Simulation summary

r²SCAN-D4//ωB97X-D3(BJ) gives gaseous Mo(SiHCl2)I3 (remark: the singlet is spin-contaminated, so the true gap may be twice this) a singlet–triplet splitting E(S) − E(T) of 35.2 kJ mol⁻¹.

ωB97M-V//ωB97X-D3(BJ) predicts that gaseous Re(NH2NH)Cl4 (remark: the singlet is spin-contaminated, so the true gap may be twice this; strong spin-orbit coupling is left out) has a singlet–triplet splitting E(S) − E(T) of 29.9 kJ mol⁻¹.

r²SCAN-D4//ωB97X-D3(BJ) predicts that gaseous MoClF3 (remark: the singlet is spin-contaminated, so the true gap may be twice this) has a singlet–triplet splitting E(S) − E(T) of 46.5 kJ mol⁻¹.

PBE0-D3(BJ)//ωB97X-D3(BJ) gives gaseous Mo(CH3)3Cl (remark: the singlet is spin-contaminated, so the true gap may be twice this) a singlet–triplet splitting E(S) − E(T) of 42.7 kJ mol⁻¹.

ωB97M-V//ωB97X-D3(BJ) gives gaseous Rh(CH3S)Cl2 (remark: the singlet is spin-contaminated, so the true gap may be twice this) a singlet–triplet splitting E(S) − E(T) of 18.6 kJ mol⁻¹.